RPBE gives diffusion of S along the fcc Ag Σ5 (210)[001] symmetric tilt GB (remark: the same calculation in r2SCAN missed its lab check; may depend on the cell's width) a segregation energy from its most stable site in bulk Ag (negative if bound) of -0.51 eV.